| Formula | Case | Method | Remark | Result |
|---|---|---|---|---|
| mono-H-terminated Ge(100)-(2×1) (one H bonded to each dimer atom) | etch step (*Ge)2GeI2 + I(g) → (*Ge)GeI3 + *Ge• (I• breaking the Ge-Ge back bond; once the site has reacted with 1 HI), 1.28 nm² supercell | HSE06-D3(BJ)//r²SCAN+rVV10 with a ωB97M-V cluster correction | not checked against measurements; without the halogen atom's spin-orbit coupling | initial-state adsorption energy E_ads (negative values indicate binding) -0.57 eV; energy change from the separated reactants to the product -0.73 eV |
| α-cristobalite SiO2(101) with a single-silanol surface concentration of 4.9 × 10¹⁴ cm⁻² | reaction Si-O-H* + GaMe3 → Si-O-GaMe2* + CH4 (next cycle's ligand exchange; following O-H* + SiCl4 → O-SiCl3* + HCl and then O-SiCl3* + H2O → O-SiCl2(OH)* + HCl and then O-SiCl2(OH)* + H2O → O-SiCl(OH)2* + HCl and then O-SiCl(OH)2* + H2O → O-Si(OH)3* + HCl; the grafted Si is bonded to one O of the surface), cell area 1.63 nm² | RPBE//r²SCAN+rVV10 | not checked against measurements | initial-state adsorption energy ΔE_ads (negative if energetically favourable) 0.08 eV; E_rxn (non-interacting reactants to non-interacting products) -0.81 eV; overall reaction energy at the most favourable site found (isolated reactants → isolated products) -1.08 eV; energy of the adsorbed products relative to the separated reactants, prior to desorption -0.72 eV; gaseous product desorption energy -0.08 eV |